First-principles data

vdW-DF2 gives NH2 adsorbed on bare Al(111) (coverage 0.91 per nm², intact) (remark: the same calculation in r2SCAN+rVV10 missed its lab check) an E_ads (negative for stable adsorption) of -2.84 eV.

r2SCAN+rVV10//rev-vdW-DF2 predicts that O3* on Ir(111) at an acac precoverage of 1.9 nm⁻² (1.61 nm² cell, acac: acetylacetonate) (remark: the same calculation in rev-vdW-DF2 missed its lab check on clean surfaces; an adsorbed state may be short-lived; it may split as it lands) has an adsorption energy (negative values indicate binding) of -3.25 eV.

optB88-vdW//rev-vdW-DF2 gives [CH3][N]1[SiH]2[N]([CH3])[C]12[CH3] adsorbed on Co(0001) (remark: the same calculation in rev-vdW-DF2 missed its lab check; some starts fell apart, so it may be short-lived) an adsorption energy (negative values indicate binding) of -3.33 eV and a ΔEf [CH4(g)/NH3(g)/SiH4(g)/H2(g) reference] of 1.98 eV.

r2SCAN+rVV10//rev-vdW-DF2 predicts that AlI adsorbed on Al/Ir-terminated IrAl(110) (remark: the same calculation in rev-vdW-DF2 missed its lab check) has an adsorption energy (negative values indicate binding) of -3.99 eV and a formation energy with Al(s), HI(g) and H2(g) as reference states of -3.14 eV.

RPBE-D3//r2SCAN+rVV10 gives Al(NMe2)3 adsorbed on bare Si(100), with buckled dimers (p(2×2)) (molecularly adsorbed at 0.85 per nm²) (remark: the same calculation in r2SCAN+rVV10 missed its lab check; counts from the monomer, though the vapour can be largely dimers) an E_ads (negative for stable adsorption) of -3.26 eV.

RPBE-D3//r2SCAN+rVV10 gives RuCp2 adsorbed on a free monolayer of WS2 (coverage 0.72 per nm², intact) (remark: not checked against measurements) an E_ads (negative for stable adsorption) of -0.48 eV.

RPBE gives C2H2 adsorbed on bare Ru(0001) (coverage 0.99 per nm², intact) (remark: the same calculation in r2SCAN+rVV10 missed its lab check) an E_ads (negative for stable adsorption) of -2.46 eV.

RPA@PBEsol//r2SCAN+rVV10 predicts that O adsorption on bare α-Al2O3(0001) (θ = 0.73 nm⁻²) (remark: not checked against measurements) has an E_ads (negative for stable adsorption) of -1.72 eV.